Simulation summary

compound; space group; method; remark; formation energy per atom [eV atom⁻¹]
mu-Ta7Co6; -; DFT-r2SCAN; doubtful: it includes the strain energy of another functional's geometry; -0.15
Sr2Ti2SnO8; C2/m; r²SCAN+rVV10; -; -3.07
Ge2CdBi2; I4/mmm; DFT-PBEsol; -; 0.17
TaFe4Au; F-43m; DFT-PBEsol; -; -0.15